{"compound": "Ca5Au3", "space_group": "I4/mcm, No. 140", "system": "relaxed using the r2SCAN functional", "method": "HSE06 + Boltzmann transport with a constant mean free path", "remark": "the same calculation in r2SCAN missed its lab check; a component's sign depends on the scattering that is assumed", "ordinary Hall coefficient R0 at 295 K in a weak field parallel to a (negative for electron-like carriers) [×10⁻¹⁰ m³/C]": -9.95, "ordinary part of the weak-field Hall coefficient at 295 K for H//c (RH < 0 if electron-like) [×10⁻¹⁰ m³/C]": 0.978, "ordinary Hall effect (OHE) coefficient averaged over orientations at 295 K (weak field, negative for electrons) [×10⁻¹⁰ m³/C]": -6.31}
{"compound": "non-crystalline SiO2 with 1 mol of OH per 6 mol of Si (simulation cell Si36O75H6)", "system": "one Kr atom, passing through a ring of 9 Si and 9 O at one periodic cell's bottleneck, centred 2.09 Å from the nearest atom of the undisturbed structure, closest contact 2.74 Å between Kr of the gas and O of the glass", "method": "transition-state theory on r²SCAN+rVV10", "remark": "not checked against measurements; the glass is a bond-switching model; may hold only below about 10^5 Pa; uncertain by an order of magnitude or more; a real film may be far more permeable", "log10 permeability coefficient (mol m⁻¹ s⁻¹ Pa⁻¹) for that cell at 25 °C, dilute gas": -45.2}
{"compound": "gas-phase reaction Ga(tBu)3 + NH3 → Ga(tBu)2(NH2) + isobutane", "method": "CCSD(T)//PBE0-D3(BJ)", "remark": "not checked against measurements", "ΔH_rxn at 298 K [kJ mol⁻¹]": -87.4}
{"compound": "O vacancy near the interface of SiO2 on the polar faces of 4H-SiC", "system": "5.0 Å into the amorphous SiO2 from interface 1, the Si face (0001) of 4H-SiC against SiO2, site bonded to 2 Si", "method": "TASK", "remark": "one site in one model; shallow levels aren't counted", "charge state stable throughout the bandgap of 4H-SiC [e]": 0.00}
{"compound": "one tantalum atom incorporated on the molybdenum sublattice of Mo3Si at 1.5 Å below the silicon-terminated (110) face", "method": "r²SCAN+rVV10 on rescaled rev-vdW-DF2 geometries", "remark": "the same calculation in rev-vdW-DF2 missed its lab check on pure metals", "formation energy of substitutional Ta on the Mo site (referenced to the elemental solids) [eV]": -0.27, "impurity segregation energy, E(this site) − E(same site type 4.1 Å deep) [eV]": -0.06}
{"compound": "low-density non-crystalline InGaZnO4 (mass density 5.53 g/cm³)", "system": "O atom (bonded to 1 Ga and 2 Zn; 3.68 Å from the defect) at interstitial H (charge -1; as a hydroxyl; nearest metals Ga at 2.3 Å, Zn at 2.4 Å, Zn at 2.7 Å, Ga at 2.8 Å and In at 2.9 Å)", "method": "HSE06 on r²SCAN geometries", "remark": "such values missed their lab check; a learned potential made the glass; metals trap two of the electrons, and in HSE06 such forms are almost never as stable as charge +1", "C_Q (e²qQ/h) of ¹⁷O [MHz]": 5.72}
{"compound": "amorphous In-Ga-Zn-O (In:Ga:Zn = 2:2:1)", "system": "O atom (bonded to 1 In and 2 Ga at 1.83 to 2.29 Å), quenched sample no. 8, free of defects", "method": "LAK on r²SCAN geometries", "remark": "such values missed their lab check; a learned potential made the glass", "C_Q (e²qQ/h) of ¹⁷O [MHz]": 5.02}
{"compound": "Si-N scission by HF (aqueous, H-rich nitride or polysilazane cluster model SiH2(NH2)-NHSiH3)", "system": "3 additional explicit H₂O, etchant at 1 mol L⁻¹, alternative pathway (associative) rather than the lowest found", "method": "PBE0-D3(BJ)/SMD//B3LYP-D4", "remark": "this method missed its lab check; ωB97M-V's Si-N barriers are far below those from measured etch rates", "ΔG‡ at 25 °C (maximum rise in G from the reactants or any prior minimum) [kJ mol⁻¹]": 71.3}